RPBE ΔSCF on r²SCAN+rVV10 geometries run on adsorbate-free Ru (0001) facet, C atom (bonded to 3 H and N; one of 8 alike) of intact adsorbed Ta(NMe2)5, surface coverage 0.99 nm⁻² (remark: not checked against measurements; at best metastable, as a reacted form is lower) finished: C 1s binding energy plus the adsorbate-free surface's work function, minus the 1s binding energy of C bonded to 3 H and N in gas-phase Ta(NMe2)5 = -0.30 eV
HSE06 ΔSCF on r²SCAN+rVV10 geometries run on bare, unpassivated (100) MgO, C atom (bonded to 3 H and C; one of 6 alike) of intact adsorbed W(NtBu)2(NMe2)2, surface coverage 0.57 nm⁻² (remark: not checked against measurements) finished: core-level C 1s binding-energy shift (relative to C bonded to 3 H and C in gaseous W(NtBu)2(NMe2)2) = -0.65 eV
HSE06 ΔSCF on r²SCAN geometries run on 4H-SiC [P63mc], C on Si's site next to Mg on Si's site, 4H polytype, charge -2, on the Si site with 4 C at 1.88 to 1.89 Å, atom: C with 3 Si at 1.80 to 1.81 Å and 1 Mg at 2.08 Å, 2.1 Å from the defect (remark: such values missed their lab check) finished: C 1s BE shift referenced to the same crystallographic site in the pristine host = -2.06 eV, ΔEB(C 1s) relative to the perfect-crystal C site average = -2.09 eV
PBEsol ΔSCF on r²SCAN+rVV10 geometries run on a-InGaZnO4 functionalized with OH at 6.9 groups/nm², C atom (in a molecule with no bond to the surface; bonded to H, N and 2 C; one of 2 alike) of intact adsorbed SiH3(NiPr2), surface coverage 0.86 nm⁻² (remark: not checked against measurements; one small patch, and a learned potential made the glass; the surface is metastable, as it has a lower form) finished: core-level C 1s binding-energy shift (relative to C bonded to H, N and 2 C in gaseous SiH3(NiPr2)) = -0.82 eV
r²SCAN ΔSCF on r²SCAN+rVV10 geometries run on a-HfO2 functionalized with OH at 6.7 groups/nm², C atom (bonded to O and 3 C) of intact adsorbed tBuOH, surface coverage 0.84 nm⁻² (remark: not checked against measurements; one small patch, and a learned potential made the glass) finished: core-level C 1s binding-energy shift (relative to C bonded to O and 3 C in gaseous tBuOH) = -0.32 eV, initial-state part of the C 1s shift (relative to C bonded to O and 3 C in gaseous tBuOH) = 0.84 eV, final-state (screening) part of the C 1s shift (relative to C bonded to O and 3 C in gaseous tBuOH) = -1.16 eV
PBEsol ΔSCF on r²SCAN+rVV10 geometries run on amorphous SiO2 with 4.1 Si-CH3 per nm², C atom (in a molecule with no bond to the surface; bonded to 3 F and C; one of 2 alike) of intact adsorbed hexafluoroacetylacetone (enol), coverage 0.69 per nm² (remark: not checked against measurements; one small patch, and a learned potential made the glass; at best metastable, as a reacted form is lower) finished: C 1s core-level shift relative to C bonded to 3 F and C in gas-phase Hhfac, averaged over 2 such atoms = -1.39 eV
r²SCAN ΔSCF on r²SCAN+rVV10 geometries run on uncovered (111) face of CoSi2 with a terminal silicon–cobalt–silicon trilayer, C atom (bonded to 3 H and C; one of 3 alike) of intact adsorbed tBuOH, surface coverage 0.91 nm⁻² (remark: not checked against measurements; the hole is probably overscreened in this small cell) finished: core-level C 1s binding-energy shift (relative to C bonded to 3 H and C in gaseous tBuOH, after adding the adsorbate-free surface's work function) = -0.07 eV, final-state (screening) part of the C 1s shift (relative to C bonded to 3 H and C in gaseous tBuOH, after adding the adsorbate-free surface's work function) = -1.71 eV
r²SCAN ΔSCF on r²SCAN+rVV10 geometries run on clean NiSi(010) (Pnma setting, b the shortest axis), C atom (bonded to H, 2 C and Zr; one of 5 alike) of intact adsorbed ZrCp(NMe2)3, surface coverage 0.44 nm⁻² (remark: not checked against measurements; the thin slab distorts; the surface is metastable, as it has a lower form; partly dissociated, with a bond stretched by over 18%; a charge-transfer final state, so the main line may lie higher) finished: core-level C 1s binding-energy shift (relative to C bonded to H, 2 C and Zr in gaseous ZrCp(NMe2)3, after adding the adsorbate-free surface's work function) = -0.26 eV, final-state (screening) part of the C 1s shift (relative to C bonded to H, 2 C and Zr in gaseous ZrCp(NMe2)3, after adding the adsorbate-free surface's work function) = -1.73 eV
RPBE ΔSCF on r²SCAN+rVV10 geometries run on adsorbate-free Co (0001) facet, C atom (in C6H5S; bonded to H and 2 C, and to Co of the surface; C-C 1.43 to 1.44 Å, C-surface Co 2.32 Å; one of 2 alike) of reacted PhSH (split into C6H5S (on Co) and H (on Co)), surface coverage 1.19 nm⁻² (remark: not checked against measurements; other products may be lower) finished: core-level C 1s binding-energy shift (relative to C bonded to H and 2 C in gaseous PhSH, C-C 1.39 to 1.40 Å, after adding the adsorbate-free surface's work function) = -0.74 eV
PBEsol ΔSCF on r²SCAN+rVV10 geometries run on adsorbate-free Cu (111) facet, C atom (in C2H5N; bonded to 2 H and N) of the adsorbed product of the step NMe2* → MeN=CH2* + H* (earlier: NMe2 is adsorbed alone), surface coverage 1.14 nm⁻² (remark: not checked against measurements; the product may have lower forms) finished: core-level C 1s binding-energy shift (relative to C bonded to 3 H and N in gaseous HNMe2, after adding the adsorbate-free surface's work function) = -1.52 eV
PBEsol ΔSCF on r²SCAN+rVV10 geometries run on fluorine-terminated anatase TiO2(101) (5.2 terminal F/nm², 5.2 bridging F/nm²), C atom (bonded to 2 O and C) of intact adsorbed acetic acid, surface coverage 0.86 nm⁻² (remark: not checked against measurements; less sure, as electrons probably drifted into a level that the hole pulls down) finished: C 1s binding energy shift relative to C bonded to 2 O and C in gas-phase AcOH = 0.51 eV
r²SCAN ΔSCF on r²SCAN+rVV10 geometries run on adsorbate-free W (110) facet, C atom (in C2H6Al; bonded to 3 H and Al) of the adsorbed product of the step AlHMe2 → AlMe2* + H*, surface coverage 0.88 nm⁻² (remark: not checked against measurements; the product may have lower forms) finished: core-level C 1s binding-energy shift (relative to C bonded to 3 H and Al in gaseous AlHMe2, after adding the adsorbate-free surface's work function) = -1.60 eV, initial-state part of the C 1s shift (relative to C bonded to 3 H and Al in gaseous AlHMe2, after adding the adsorbate-free surface's work function) = 0.51 eV, final-state (screening) part of the C 1s shift (relative to C bonded to 3 H and Al in gaseous AlHMe2, after adding the adsorbate-free surface's work function) = -2.11 eV